Formula	Case	Method	Remark	Result
clean TiN(100) surface	reaction Mo(NMe2)4 → C8H23MoN4* + H* (by C-H scission, on the surface's metal atoms; Mo(NMe2)4 = tetrakis(dimethylamido)molybdenum) at a full inhibitor layer of butanethiol (bound by BuSH → C4H9S* + ½ H2; 5.6 per nm²), less one molecule per cell,, surface cell area 1.78 nm², p = 10 Pa	transition-state theory on r2SCAN+rVV10	not checked against measurements; from a constrained structure, not a true saddle; its electronic state is in doubt; the inhibitors move aside, over an unknown barrier; the reference layer relaxed to a lower form; with estimated vibrations	log10 of the prefactor of the reaction from the adsorbed state in s⁻¹ (250 °C) 8.0; log10 of the rate constant of the reaction from the adsorbed state in s⁻¹ (250 °C) -27.9
clean (110) surface of molybdenum	reaction Ru(tmm)(CO)3 → Ru(tmm)(CO)2* + CO* (Ru(tmm)(CO)3 = tricarbonyl(trimethylenemethane)ruthenium), surface cell area 1.12 nm², p = 10 Pa	transition-state theory on r2SCAN+rVV10	this method missed its lab check on sticking probabilities; a lower path may exist; the adsorbed molecule has a nearly broken bond	log10 of the prefactor of the reaction from the adsorbed state in s⁻¹ (250 °C) 13.5; log10 of the rate constant of the reaction from the adsorbed state in s⁻¹ (250 °C) 9.7
amorphous Si3N4 with 4.3 NH2 and 4.3 NH per nm²	reaction N-H* + Mo(cht)(CO)3 → N-Mo(CO)3(cht·H)* (Mo(cht)(CO)3 = tricarbonyl(cycloheptatriene)molybdenum), 1.16 nm² cell, gas at 10 Pa	transition-state theory on r2SCAN+rVV10	this method missed its lab check on sticking probabilities; a higher saddle may lie on the way; a lower path may exist; its edge-sharing tetrahedra may be unusually reactive; one patch of a glass that a learned potential made; the slab has a lower form; with estimated vibrations	log10 of the prefactor of the reaction from the adsorbed state in s⁻¹ (250 °C) 12.2; log10 of the rate constant of the reaction from the adsorbed state in s⁻¹ (250 °C) -4.3
bare W(110)	reaction Zr(NMe2)4 → Zr(NMe2)3* + NMe2* (Zr(NMe2)4 = tetrakis(dimethylamido)zirconium) at a full inhibitor layer of butanethiol (bound by BuSH → C4H9* + S* + ½ H2; 2.7 per nm²), 1.48 nm² cell, gas at 10 Pa	transition-state theory on r2SCAN+rVV10	not checked against measurements; from a constrained structure, not a true saddle; the inhibitors move aside, over an unknown barrier; the top may be a constrained point on the way into the layer; with estimated vibrations	log10 of the prefactor of the reaction from the adsorbed state in s⁻¹ (250 °C) 8.4; log10 of the rate constant of the reaction from the adsorbed state in s⁻¹ (250 °C) 1.4
clean (111) surface of copper	reaction PhPO3H2 → C6H6O3P* + H* (by C-H scission; PhPO3H2 = phenylphosphonic acid), surface cell area 0.88 nm², p = 10 Pa	transition-state theory on r2SCAN+rVV10	this method missed its lab check on sticking probabilities; with estimated vibrations	log10 of the prefactor of the reaction from the adsorbed state in s⁻¹ (250 °C) 13.0; log10 of the rate constant of the reaction from the adsorbed state in s⁻¹ (250 °C) -1.4
dried amorphous SiO2 with 1.4 × 10¹⁴ free OH/cm² and strained, exposed surface Si	reaction O-H* + B2H6 → O-B2H5* + H2, surface cell area 1.45 nm², p = 10 Pa	transition-state theory on r2SCAN+rVV10	this method missed its lab check on sticking probabilities; one patch of a glass that a learned potential made; other bonds change too; the slab has a lower form; with estimated vibrations	log10 of the prefactor of the reaction from the adsorbed state in s⁻¹ (250 °C) 11.1; log10 of the rate constant of the reaction from the adsorbed state in s⁻¹ (250 °C) 0.9
a-TiO2 slab with 4.1 surface OH per nm²	reaction MoCl5 → MoCl4* + Cl* at a full inhibitor layer of ethanol (bound by EtOH + OH* → C2H5O* + H2O; 4.1 per nm²), less one molecule per cell,, surface cell area 1.46 nm², p = 10 Pa	transition-state theory on r2SCAN+rVV10	not checked against measurements; from a constrained structure, not a true saddle; one patch of a glass that a learned potential made; the constraint may raise the top; with estimated vibrations	log10 of the prefactor of the reaction from the adsorbed state in s⁻¹ (400 °C) 13.2; log10 of the rate constant of the reaction from the adsorbed state in s⁻¹ (400 °C) 11.2
clean (0001) surface of ruthenium	reaction triazole → C2H3N3* (with its ring open; triazole = 1,2,4-triazole), surface cell area 1.01 nm², p = 10 Pa	transition-state theory on r2SCAN+rVV10	this method missed its lab check on sticking probabilities; with estimated vibrations	log10 of the prefactor of the reaction from the adsorbed state in s⁻¹ (250 °C) 13.4; log10 of the rate constant of the reaction from the adsorbed state in s⁻¹ (250 °C) 8.6
amorphous Al2O3 with 7.2 OH per nm²	reaction Mo(CO)6 → Mo(CO)5* + CO at a full inhibitor layer of butanoic acid (bound by nPrCOOH + OH* → C4H7O2* + H2O; 4.5 per nm²), 1.11 nm² cell, gas at 10 Pa	transition-state theory on r2SCAN+rVV10	not checked against measurements; a surface atom is drawn up, over an unknown barrier; from a constrained structure, not a true saddle; one patch of a glass that a learned potential made; the slab has a lower form; with estimated vibrations	log10 of the prefactor of the reaction from the adsorbed state in s⁻¹ (250 °C) 12.3; log10 of the rate constant of the reaction from the adsorbed state in s⁻¹ (250 °C) -35.7
m-ZrO2(-111) hydroxylated with 4.5 bridging OH nm⁻²	reaction O-H* + Mo(NtBu)2(NMe2)2 → O-Mo(NtBu)(NHtBu)(NMe2)2* (Mo(NtBu)2(NMe2)2 = bis(tert-butylimido)bis(dimethylamido)molybdenum), surface cell area 1.33 nm², p = 10 Pa	transition-state theory on r2SCAN+rVV10	this method missed its lab check on sticking probabilities; includes a rearrangement of the surface	log10 of the prefactor of the reaction from the adsorbed state in s⁻¹ (250 °C) 12.0; log10 of the rate constant of the reaction from the adsorbed state in s⁻¹ (250 °C) 9.5
clean amorphous HfO2	reaction MoCl5 → MoCl4* + Cl* at a full inhibitor layer of aniline (bound by aniline → C6H6N* + H*; 1.7 per nm²), less one molecule per cell,, surface cell area 1.19 nm², p = 10 Pa	transition-state theory on r2SCAN+rVV10	not checked against measurements; one patch of a glass that a learned potential made; the reference layer relaxed to a lower form; with estimated vibrations	log10 of the prefactor of the reaction from the adsorbed state in s⁻¹ (400 °C) 13.5; log10 of the rate constant of the reaction from the adsorbed state in s⁻¹ (400 °C) 9.2